First-principles data

formula & symmetry & case & functional & DOS near E$_{F}$ (about ±0.4 eV) [states/eV per atom] \\
\hline
monoclinic CoNi$_{4}$Si$_{10}$ & C2/m, no. 12 & - & r2SCAN meta-GGA & 0.200 \\
trigonal NbS$_{7}$TeW$_{3}$ & P3m1, no. 156 & N replacing S (site 4 of 7), 1-in-21 replacement & DFT-LDA & 0.286 \\
rhombohedral Cu$_{3}$Mg$_{2}$Ni & R$\bar{3}$m, no. 166 & Al replacing Mg, 1-in-8 replacement & HSE06 hybrid DFT & 0.271 \\
monoclinic C$_{3}$Hf$_{3}$N$_{2}$Zr$_{2}$ & Cm, no. 8 & H replacing C (site 1 of 3), 1-in-9 replacement & HSE12+SOC & 0.169 \\